Al3In3Ga2P2As6 (Pm) by DFT (PBE) → cell volume per atom 25.4 Å³ per atom
PdNiSi₂ (P2₁/m) by DFT (PBEsol) → shortest interatomic distance 2.272 Å
alumina(11-20) surface (R3m), 7.6 Å film by DFT (LDA) → VBM depth below vacuum 7.05 eV
Ge3Si2C (P3m1), neutral O interstitial, 24-atom cell, from the pure elements by MACE-MPA-0 (machine-learned potential) → E_form -2.85 eV
monoclinic HfO2 (P21/c), (010) surface, 7.8 Å film by AM05 → CBM depth below vacuum 1.21 eV [experiment: HfO2 (phase not stated): electron affinity = 2.5 eV]
GeCSi₂O₈ (P3) by MS2 → theoretical bandgap energy 4.49 eV
CaAlGa₃O₇ (P1) by MACE-MPA-0+D3(BJ) (machine-learned potential) → shear modulus (VRH average) 37.03 GPa, E_VRH 98.86 GPa, maximum zone-centre phonon frequency ω_max of the modelled cell 831.7 cm⁻¹, energy of mixing ΔE_mix (reference states: CaGa₄O₇ and CaAl₄O₇, both in space group C2/c) 2.843 meV per atom, Poisson's ratio (Voigt–Reuss–Hill average) 0.335, aggregate compressional wave velocity VP 6.110 km s⁻¹
SiGe(11-20) surface (P-3m1), 9.9 Å film, hydrogen-capped by HSEsol → theoretical minimum direct band gap 1.958 eV
Ga3AlSb4 (Pm) by r2SCAN0 → theoretical max. energy gap near EF 1.421 eV, theoretical energy gap between occupied and unoccupied states 1.421 eV
indium(I) iodide (Cmcm) by HSE06@PBE → theoretical minimum direct band gap 1.821 eV
In₃GaP₄ (P-43m) by DFT (PBEsol) → mass density 4.658 g/cc, average nearest-neighbor distance 2.443 Å, cell length a 5.767 Å, avg. distance from In to its 4 NNs 2.536 Å, avg. distance from Ga to its 4 NNs 2.387 Å
marcasite FeS2 (Pnnm), neutral Fe vacancy, 48-atom cell by DFT (PBEsol) → total spin moment per cell 1.994 Bohr magnetons, maximum atom-resolved spin moment 0.362 Bohr magnetons